Simulation summary

Compound  Symmetry  System  Method  Result
NbV4CN4  R3m, No. 160  -  MACE-MPA-0 (machine-learned potential)  modulus of rigidity (Hill average) 97.35 GPa; VRH Young's modulus 263.0 GPa; elastic stiffness coefficient c11 430.3 GPa; elastic stiffness coefficient c12 218.7 GPa; elastic stiffness coefficient c13 230.0 GPa; elastic stiffness coefficient c33 428.2 GPa
Mn5Fe2Co3  P4/mmm  +2% biaxial strain in the (100) plane  SOGGA  magnetization M 1.80 μ_B/atom
C14H12O8S4  P-1  +3.6% uniaxial strain along [100], other dimensions held  r2SCAN+D3(BJ)  nearest-neighbor distance averaged over all atoms 1.250 Å; shortest bond length from H to its first coordination sphere 1.086 Å; distance from hydrogen to the furthest atom in its first coordination sphere 1.090 Å
KIrSe2  R-3m  on the lattice of KIrS2  DD-r2SCANH  theoretical smallest direct gap 2.080 eV